First-principles data

compound  system  theory  remark  ²⁹Si a_iso [MHz]  b(²⁹Si) (A∥ = a + 2b) [MHz]
4H-carborundum  Sc–O complex (Sc_Si–O_C), 4H polytype, charge 0, spin 1/2, on the hexagonal site of C and the quasi-cubic site of Si, about C1 symmetry, nucleus: Si with 4 C at 1.87 to 1.89 Å, 2.92 Å from the atom with the most spin  PBEsol on HSE06 geometries  the isotropic part lacks core polarization  -48.5  -2.95
elemental silicon (Si)  Sn–Au complex (Sn_Si–Au_Si), charge +1, spin 1, about C3v symmetry, nucleus: Si with 4 Si at 2.35 to 2.36 Å, 5.94 Å from the atom with the most spin, mean of 6 alike  DD-PBE0 on HSE06 geometries  the ground state is unsure; the isotropic part lacks core polarization  -7.01  -2.20